Computed values

Calculations on NH5VSe2O7 (space group P21/m) with r²SCAN yield an energy of formation of -1.11 eV/atom.
Calculations on Rb₂PdI₅ (space group P4/mmm) with r²SCAN+rVV10 yield an energy of formation of -0.95 eV/atom.
With r²SCAN+rVV10, we obtain for RbBeAs (space group P2₁/m) an energy of formation of -0.52 eV/atom.
With PBEsol, we obtain for LiCuO₂ (space group C2/m) an energy of formation of -1.13 eV/atom.
Calculations on MnNi₃Be₄ (space group I4/mmm) with PBEsol yield an energy of formation of -0.36 eV/atom.
With r²SCAN+rVV10, we obtain for Ag2PdBr6 (space group C2/m) an energy of formation of -0.37 eV/atom.
With r²SCAN+U, we obtain for NaNi₂O₄ (space group P2/m) an energy of formation of -1.02 eV/atom.
With PBE, we obtain for MgCuGe (space group P4/nmm) an energy of formation of -0.19 eV/atom.